Crystal, System, Theory, Remark, IR intensity per cell with the field normal to the surface [km/mol]
α-cristobalite SiO2(101) slab bearing 4.9 single silanols (≡Si-OH) per square nanometer of surface, "band of the Hf-O stretch of O bonded to Hf and Zn (mixed with the motion of the slab's own bonds; one mode per cell) at the reacting site after the step Zn-O-H* + Hf(NMe2)4 → Zn-O-Hf(NMe2)3* + HNMe2 (earlier: ZnMe2 binds at O-H and loses Me as CH4, then H2O replaces the grafted group's Me with OH, releasing CH4), 1.6 nm² cell", r²SCAN+rVV10, "not checked against measurements; the product may have lower forms; less sure, as it couples to atoms that were held", 180